{"compound": "low-density non-crystalline InGaZnO4 (mass density 4.75 g/cm³)", "system": "O atom (bonded to 2 In and 1 Ga; to 1 In, 1 Ga and 1 Zn without the defect; 3.49 Å from the defect) at interstitial H (charge +1; as a hydroxyl; nearest metals Ga at 2.5 Å, Ga at 2.7 Å, In at 2.8 Å, Ga at 3.3 Å and Ga at 3.9 Å)", "method": "DFT-r2SCAN", "remark": "such values missed their lab check; a learned potential made the glass; includes a lasting rearrangement of the glass", "¹⁷O quadrupolar coupling constant C_Q [MHz]": -4.96, "quadrupole asymmetry parameter η": 0.78}